| Compound | Space group | Case | Functional | Remark | Result | expt. |
|---|---|---|---|---|---|---|
| Zn₃MgS₂Te₂ | C2, #5 | [100] axis strained uniaxially by -1.6% | PET-OMat-S (machine-learned potential) | - | min. optical phonon freq. at Γ (imag. as negative) 65.13 1/cm | - |
| PbO₂ | I4₁/amd, #141 | - | HSE06 | - | calculated band-gap energy 0.6 eV | PbO2 (β, P42/mnm): optical gap = 1.7 eV |
| Al4TeSe2S | Pm | - | HSE06+D3(BJ) | - | atomic volume 25 Å3/atom | - |
| TaAgGa | P4/nmm | - | PBEsol | - | atomic volume 17 Å3/atom | - |
| Pd₅Mn | P-62m, #189 | +6.75% shear deformation between [1-100] and [11-20] | LDA (VWN) | not the ground state | magnetization M 0.8 μ_B/atom | - |
| Sc₃SbBi₂ | P-3m1, #164 | - | HSE06 | - | elastic stiffness constant C33 102.2 GPa; elastic stiffness constant C44 49.18 GPa; Poisson's ratio from the Hill-averaged bulk and shear moduli 0.264; isotropic aggregate VP 4.062 km s⁻¹; isotropic aggregate VS 2.299 km s⁻¹; Debye temperature from elastic constants 255.7 K | - |
| AlCs₂Cl₅ | P4/mmm, #123 | - | PET-MAD-S 1.6 (machine-learned potential) | - | B0 13 GPa | - |
| W₂MoTa | Fm-3m, #225 | - | r2SCAN | - | resistivity ρ at 300 K 5 μΩ cm | - |